Task: estimate the DFT (PBEsol) result for the (10-11) surface of Ta6Ru7 (space group R-3m) (8.7 Å film).
Answer: workfunction 4.23 eV

Task: estimate the DFT (PBEsol) result for the (11-20) La2CuSi surface (space group No. 160) (film 4.2 angstroms in thickness).
Answer: workfunction 2.91 eV

Q: What does DFT (PBEsol) give for the (001) Fe8Al2Si surface (space group No. 12) (film 15.8 angstroms in thickness)?
A: The workfunction is 4.23 eV.

Task: estimate the HSE06 hybrid DFT result for the (11-20) surface of CoPdNi2 (space group P3m1) (6.4 Å film) (remark: doubtful: the run may have ended in a false, metastable or unconverged electronic or spin state).
Answer: workfunction 4.21 eV

Q: What does HISS give for the (010) surface of Zr2CrN3 (space group Immm) (9.0 Å film)?
A: The workfunction is 2.13 eV.

Task: estimate the DFT-LDA result for the (10-10) Ba2Al surface (space group No. 189) (film 7.6 angstroms in thickness) (remark: doubtful).
Answer: workfunction 0.80 eV

Task: estimate the TASK result for the (0001) surface of NbMo6 (space group R-3m) (19.1 Å film).
Answer: workfunction 3.55 eV

Q: What does HSE06 hybrid DFT give for the (111) Ti3In surface (space group No. 221) (film 11.9 angstroms in thickness)?
A: The workfunction is 4.33 eV.

Task: estimate the r2SCAN meta-GGA result for a (001) thin film of NiSi (thickness: approx. 8 Å).
Answer: workfunction 4.42 eV

Q: What does DFT (PBEsol) give for a (001) film of Fe2Co (about 12 Å thick ({110} on the underlying cubic axes))?
A: The workfunction is 4.91 eV.

Q: What does DFT (PBEsol) give for the (11-20) BaYZn2Ge2 surface (space group No. 164) (film 6.4 angstroms in thickness)?
A: The workfunction is 3.68 eV.

Q: What does DFT-LDA give for a (111) thin film of VRu3 (thickness ≈ 9 Å, Ir substituted for the outermost Ru)?
A: The workfunction is 5.34 eV.

Task: estimate the r2SCAN meta-GGA result for the (001) ZnInGa surface (space group No. 12) (film 11.9 angstroms in thickness).
Answer: workfunction 4.16 eV

Q: What does DFT (PBEsol) give for the (100) HfZrTa2Si2 surface (space group No. 107) (film 3.8 angstroms in thickness)?
A: The workfunction is 4.02 eV.

Task: estimate the r²SCAN+rVV10 result for Vac_Pd⁰ in a sheet of PdGeSe4 (36-atom supercell).
Answer: workfunction 5.97 eV

Q: What does HSE06 hybrid DFT give for the (10-10) LaAu2ZnGa2 surface (space group No. 164) (film 11.4 angstroms in thickness)?
A: The workfunction is 4.39 eV.

Task: estimate the DFT (PBEsol) result for the (001) surface of Hf4NbN5 (space group I4/m) (4.5 Å film).
Answer: workfunction 2.90 eV

Task: estimate the optB88-vdW result for the (001) surface of LaRhIn2 (space group Cmcm) (7.9 Å film).
Answer: workfunction 3.97 eV

Q: What does AM05 give for the (110) Ti2TaZn surface (space group No. 123) (film 9.1 angstroms in thickness) (remark: doubtful: the cells may differ in a second way, such as a distortion that only some of them made, so their differences needn't come from the stated change)?
A: The workfunction is 3.76 eV.

Q: What does HSE06 hybrid DFT give for the (010) AgTeI surface (space group No. 12) (film 6.3 angstroms in thickness) (remark: doubtful: a missing or small moment may come from starting with too little spin, or none)?
A: The workfunction is 5.68 eV.

Task: estimate the HSE06 hybrid DFT result for the (110) Ba2LuWO6 surface (space group No. 225) (film 8.8 angstroms in thickness).
Answer: workfunction 3.32 eV

Task: estimate the r2SCAN meta-GGA result for the (110) half-Heusler VRuSb surface (film 6.3 angstroms in thickness).
Answer: workfunction 4.36 eV

Task: estimate the HSEsol+SOC result for the (110) ScZrRuAg surface (space group No. 99) (film 4.5 angstroms in thickness).
Answer: workfunction 3.71 eV

Q: What does r2SCAN meta-GGA give for a (001) thin film of HfNb2Ge (around 8 Å in thickness, indices relative to the ordered structure's axes)?
A: The workfunction is 4.23 eV.

Q: What does DFT (PBEsol) give for the (10-10) LaIr2PdAl4 surface (space group No. 166) (film 3.7 angstroms in thickness)?
A: The workfunction is 3.78 eV.

Q: What does DFT (PBEsol) give for the (110) surface of BaVSn2F8 (space group P-1) (10.4 Å film) (remark: doubtful)?
A: The workfunction is 3.56 eV.

Q: What does DFT (PBEsol) give for the (100) HoPd2Si2 surface (space group No. 139) (film 4.1 angstroms in thickness)?
A: The workfunction is 4.30 eV.

Q: What does DFT (PBEsol) give for the (110) surface of ZnSnBi2 (space group I-42d) (9.1 Å film)?
A: The workfunction is 4.27 eV.

Q: What does r2SCAN meta-GGA give for the (0001) surface of D019 Ti3Sn (space group P63/mmc) (9.4 Å film)?
A: The workfunction is 4.34 eV.

Q: What does r2SCAN meta-GGA give for the (010) surface of MnFe4Ni (space group Amm2) (7.1 Å film) (remark: doubtful)?
A: The workfunction is 3.82 eV.

Q: What does HSE06 hybrid DFT give for the (010) VNb2TaO8 surface (space group No. 44) (film 10.2 angstroms in thickness) (remark: not the ground state)?
A: The workfunction is 4.12 eV.

Task: estimate the AM05 result for a (100) film of LaZnGa3 (about 9 Å thick).
Answer: workfunction 3.77 eV